1. tetragonal Al₁₀Cu₂MoW₃ in P4/mmm, no. 123, Pb_Al center (next to 6 Al, 2 Cu, 1 Mo and 3 W), substituted fraction x = 1/20: HSE06 substitution energy 2.73 eV
2. orthorhombic Ni₃Co₄FeB₄ in Amm2, no. 38, Mn_Co center (next to 4 B, 2 Co and 9 Ni), substituted fraction x = 1/12: HSE06 (remark: doubtful: it includes the strain energy of another functional's geometry) substitution energy -0.16 eV
3. V5S8 in C2/m, Bi substituting for V (site 1 of 3), 1 in 10: r2SCAN+D3(BJ) (remark: doubtful: it includes the strain energy of another functional's geometry) substitution energy 2.53 eV
4. Hg3Zn3S4Se2 in Pmm2, Cu substituting for Zn (site 3 of 3), 1 in 6: r2SCAN+rVV10 substitution energy 1.68 eV
5. wurtzite-stannite CdCu₂SiS₄, Hf_Cu center, substituted fraction x = 1/8: HSE06 (remark: doubtful: it includes the strain energy of another functional's geometry) substitution energy 2.00 eV
6. cubic RhKRb₂F₆ in Fm3̄m, no. 225, Ag_K center, substituted fraction x = 1/4: r2SCAN substitution energy 3.75 eV
7. orthorhombic indium(II) sulfide in Pnnm, no. 58, Sb_S center, substituted fraction x = 1/16: r2SCAN+rVV10+SOC (remark: doubtful) substitution energy 2.64 eV
8. orthorhombic Cu₄Sr₂GeAs₃ in C222, no. 21, Hf_Sr center, substituted fraction x = 1/6: r2SCAN+SOC (remark: doubtful: it includes the strain energy of another functional's geometry) substitution energy 2.19 eV
9. LaCuO3 in R-3c, Nb substituting for Cu, 1 in 8: r2SCAN (remark: doubtful: two programs disagree under PBEsol) substitution energy -7.67 eV
10. tetragonal Ir₅Hf₃B₂ in P4/mbm, no. 127, Co_Ir center (4-fold site), substituted fraction x = 1/20: TM (remark: doubtful: it includes the strain energy of another functional's geometry) substitution energy -0.04 eV
11. tetragonal LiNaPo in P4/nmm, no. 129, Sb_Po center, substituted fraction x = 1/8: PBEsol substitution energy 1.59 eV
12. CuSnBi in F-43m, In substituting for Sn, 1 in 8: r2SCAN+SOC (remark: doubtful) substitution energy -0.39 eV
13. Sn5Ge2Si5 in P1, Pb substituting for Sn (site 1 of 5), 1 in 10: TM (remark: doubtful: it includes the strain energy of another functional's geometry) substitution energy 0.80 eV
14. tetragonal Al₂Ag₆La in P4/mmm, no. 123, Sn_Al center, substituted fraction x = 1/8: vdW-DF3-opt1 (remark: doubtful: it includes the strain energy of another functional's geometry) substitution energy -0.15 eV
15. tetragonal PbPd₂La₂ in P4/mbm, no. 127, Au_Pd center, substituted fraction x = 1/12: AM05 (remark: doubtful: it includes the strain energy of another functional's geometry) substitution energy 0.02 eV
16. tetragonal InAu₂Zr₃ in P4/mmm, no. 123, Ti_Zr center (next to 4 Au, 4 In and 4 Zr), substituted fraction x = 1/12: MACE-MPA-0 (machine-learned potential) substitution energy 0.37 eV
17. cubic MgSr₃N in Pm3̄m, no. 221, O_N center, substituted fraction x = 1/8: MS-B86bl (remark: doubtful: it includes the strain energy of another functional's geometry) substitution energy -4.08 eV
18. tetragonal Co₂NiSe₄ in I4₁/amd, no. 141, S_Se center, substituted fraction x = 1/16: HSE06 (remark: doubtful: it includes the strain energy of another functional's geometry) substitution energy -0.13 eV
19. tetragonal Nb₅Se₄ in I4/m, no. 87, W_Nb center (12-fold site), substituted fraction x = 1/15: optB88-vdW (remark: doubtful: it includes the strain energy of another functional's geometry) substitution energy 1.14 eV
20. tetragonal FeW₂B₂ in P4/mbm, no. 127, C_B center, substituted fraction x = 1/12: PBEsol substitution energy 1.97 eV
21. hexagonal Hf₂GeSb in P6₃/mmc, no. 194, Bi_Ge center, substituted fraction x = 1/8: PET-OMAD-S (machine-learned potential) substitution energy 1.80 eV
22. La8Bi3Te4Se in R-3m, Sb substituting for Bi, 1 in 6: PBEsol substitution energy -0.50 eV
23. tetragonal Hf₃Si₂ in P4/mbm, no. 127, Pd_Si center, substituted fraction x = 1/12: r2SCAN+SOC (remark: doubtful: it includes the strain energy of another functional's geometry) substitution energy 1.30 eV
24. monoclinic NbTa₇N₈ in C2, no. 5, O_N center (site 4 of 4), substituted fraction x = 1/24: r2SCAN substitution energy -0.66 eV